[r2SCAN+rVV10] Ba3SrNb2O9 in #176: density = 5.63 g/cm³, energy above competing phases = -18 meV/atom, cohesive energy = 6.43 eV/atom
[r2SCAN+rVV10] Sc2SbCl2 in #164: density = 3.87 g/cm³, cohesive energy = 4.53 eV/atom, states at Fermi level = 0.405 per eV per atom